First-principles data

| compound | space group | system | method | remark | result |
|---|---|---|---|---|---|
| half-Heusler NbIrGe | F-43m | ε_[111] = -1.5%, uniaxial | hybrid DFT (HSE06) | - | calculated direct band gap 1.923 eV |
| cubic TaNiSi | F-43m | P = 15 GPa | HSE12s | without LO-TO splitting | highest optical phonon frequency at Γ 353 1/cm |